Calculated properties

Mg2LiSbP (101) surface (Immm) / r2SCAN+rVV10 / ionization energy: 3.91 eV
As2Se3 (C2/m), (100) surface / r2SCAN+rVV10 / ionization energy: 5.29 eV
Pb2SeS (10-14) surface (R-3m) / DFT (r2SCAN) / ionization energy: 4.54 eV
Ruddlesden-Popper strontium orthotitanate (001) surface (I4/mmm) / DFT (r2SCAN) / ionization energy: 4.18 eV
CaAs2O6 (10-11) surface (P-31m) / r2SCAN+rVV10 / ionization energy: 7.40 eV
ZrMgSb2O8 (100) surface (Immm) / DFT (r2SCAN) / ionization energy: 7.68 eV
BaGeO3 (barium germanate) (P63cm), (11-20) slab / DFT (r2SCAN) / ionization energy: 4.42 eV
GaSbTe (001) surface (Pnma) / r2SCAN+rVV10 / ionization energy: 5.18 eV
TlBiTe2 (thallium bismuth telluride) (Fd-3m), (100) slab / r2SCAN+rVV10 / ionization energy: 4.83 eV
Er2SnS5 (Imm2), (010) surface / DFT (r2SCAN) (remark: 4f levels left out) / ionization energy: 6.90 eV
Nb3LiO5F6 (001) surface (C2/c) / DFT (r2SCAN) / ionization energy: 7.89 eV
LaTlSe2 (0001) surface (R-3m) / r2SCAN+rVV10 / ionization energy: 4.62 eV